formula  theory  remark  S_F, summed over both spins [Å⁻²]  average carrier speed at the Fermi level [×10⁵ m/s]  density of states at the Fermi level [states/(eV atom)]
CsCl-type RhBe  RPBE  not checked against measurements  55.5  7.86  0.729